Ca2MnPt3(01-12) slab in R-3m, top layer MnPt, then Ca and, on the other side, top layer Ca, then 2 Pt by DFT (r2SCAN) => average surface formation energy 1.26 J/m², half the trace of the mean surface stress tensor (tensile positive) 1.6 N/m
CrB-type CaSi(110) slab, top layer Ca, then Si by DFT (r2SCAN) => surface relaxation Δz of the outer Ca atoms (relative to the slab center, outward positive) -0.10 angstrom
LiSr2(CN2)Br3 in Fd-3m, N vacancy, in the growth that favours it most by r²SCAN with HSE06 band edges => formation energy at the VBM for charge state +1 -2.71 eV, formation energy at the VBM for charge state 0 1.52 eV, formation energy at the VBM for charge state -1 6.10 eV, formation energy at the VBM for charge state -2 11.16 eV, formation energy at the VBM for charge state -3 16.88 eV
ordered LiTa0.5Nb0.5O3 in R3, point defect F_O, Wyck. 9b, frac. coords. 0.05 0.34 0.78 by hybrid DFT (HSE06) (remark: further charges may be stable) => PL FWHM (300 K, hole capture, initial charge 0) 0.60 eV
K3BAs2 in C2/c, point defect H_i by DD-RSH-CAM => transition level ε(+/0) measured from the VBM 1.10 eV, transition level ε(+/0) measured down from the CBM 1.71 eV, transition level ε(0/−) measured from the VBM 1.30 eV, transition level ε(0/−) measured down from the CBM 1.51 eV
MgRhF6(0001) slab in R-3, top layer 3 F, then Rh, from the bulk band edges by DFT (r2SCAN) => electron affinity (EA) 8.79 eV
Ag2ZnAlF7 in Imma, point defect V_F, on the 4e position, fractional coordinates 0, 0.25, 0.86 by hybrid DFT (HSE06) => transition level ε(+/−) measured from the VBM 2.91 eV, transition level ε(+/−) measured down from the CBM 0.97 eV
La4As3 in I-43d, neutral point defect V_As, As-rich limit by r²SCAN+rVV10 => formation energy E_f 4.47 eV
MgPdF6(0001) slab in R-3, top layer a half-occupied layer of Mg, then 3 F by DFT (r2SCAN) => surface relaxation Δz of the outer Mg atoms (relative to the slab center, outward positive) -2.07 angstrom
GaTe0.114Se0.886 in P63/mmc, substitutionally disordered alloy by r²SCAN+rVV10 => E_form -0.64 eV per atom
Ag3NSeO3 in R3c by r²SCAN with HSE06 band edges (remark: Its two limits cross in one growth, so at every Fermi level some native defect's formation energy is below zero, and by these energies the crystal would disorder or decompose in that growth) => p-type pinning energy E_pin(p) − E_VBM 2.08 eV, EC − EF at the n-type dopability limit 1.33 eV
cuprite (Cu2O), Zn_Cu-Mg_Cu associate by hybrid DFT (HSE06) (remark: the host may rearrange around Mg_Cu–Zn_Cu(0)) => association energy for Mg_Cu (q = 0) + Zn_Cu (q = 0) -> (Mg_Cu–Zn_Cu) (q = 0) (energy released on pairing) 1.31 eV
CsLa2CuSe4(130) slab in Cmcm, top layer a half-occupied layer of Cu, then Cs by r²SCAN+rVV10 => surface energy 0.49 J/m²
ordered Ga0.25Al0.75N in Cm, point defect N_Ga by r²SCAN with HSE06 band edges => transition level ε(2+/+) measured from the VBM 1.05 eV, transition level ε(2+/+) measured down from the CBM 3.84 eV, transition level ε(+/0) measured from the VBM 2.29 eV, transition level ε(+/0) measured down from the CBM 2.60 eV, transition level ε(0/−) measured from the VBM 2.58 eV, transition level ε(0/−) measured down from the CBM 2.31 eV
YScO2(O2) in Cm by r²SCAN with HSE06 band edges (remark: only lower bounds) => p-type pinning energy E_pin(p) − E_VBM 0.25 eV
CoMoTeO6 in P21212, (001) surface, ending in 2 O over Mo, from the bulk band edges by r²SCAN+U+rVV10 => electron affinity (EA) 4.86 eV